Calculated properties

the formation of Y(SiClF2)Cl2 from YCl3 and SiF2 via gas-phase insertion was studied in ωB97X-D3(BJ), where its d(Y-Cl) for the reacting bond of reactant 1 equals 2.43 angstrom, its Mayer bond order of the first reactant's reacting yttrium–chlorine bond equals 1.02 and its q(Y) (Hirshfeld, reactant 1) equals 0.87 e.
Within ωB97X-D3(BJ), the entrance-channel complex of the protolysis YCl3(g) + HN(CH3)2(g) → Y(N(CH3)2)Cl2(g) + HCl(g) (multiplicity = 1) is found to have an Y-Cl bond length (bond that breaks during the reaction) of 2.46 angstrom, an Y-Cl MBO (bond broken on reaction) of 0.96, a H-N bond length (bond that breaks during the reaction) of 1.02 angstrom, a H-N MBO (bond broken on reaction) of 0.95, a r_Y–N (bond formed during the reaction) of 2.39 angstrom and a MBO(Y–N) for the bond formed during the reaction of 0.40.